Calculations on polar o-ZrO2 co-doped on the cation sublattice with Gd (6.25%) and Ta (6.25%) (zero stress, single Zr28Gd2Ta2O64 SQS, homogeneous polarization switching via Pbcm, O ions crossing the cation planes) with PBEsol (remark: not checked against measurements) yield a switching barrier of 128.8 meV per formula unit, an energy of the reversed state relative to the start, with the dopants left in place of -0.2 meV per formula unit and a spontaneous polarization (half the charge switched along c) of 66.4 μC/cm².
With PBEsol, we obtain for polar orthorhombic (Pca21) HfO2 with Ca on 3.12% of the cation sites and compensating vacancies on 1.56% of the O sites (film orientation (111), biaxial strain 0%, one Hf31CaO63 SQS, switching path: uniform, via tetragonal) (remark: not checked against measurements) a switching barrier of 62.1 meV per formula unit, an energy of the reversed state relative to the start, with the dopants left in place of 15.4 meV per formula unit and a spontaneous polarization (half the charge switched along c) of 49.9 μC/cm².